First-principles data

Compound  Symmetry  Theory  Result
Na2PdS2 (sodium palladium sulfide)  #71  HSEsol  calculated min. direct gap 2.38 eV; ρ_calc 3.72 g/cm^3; E_hull (compound itself excluded from the hull) 13 meV/atom
Mg2NbN3 (magnesium niobium nitride)  #15  hybrid DFT (HSE06)  V/N 10.2 Å^3/atom
C15 ScIr2  -  DFT (r2SCAN)  ρ_calc 14.32 g/cm^3; E_hull (compound itself excluded from the hull) 37 meV/atom; E_coh per atom 6.90 eV atom⁻¹; D(E_F) 0.61 per eV per atom
Na6NbPS8  #216  hybrid DFT (HSE06)  calculated min. direct gap 3.87 eV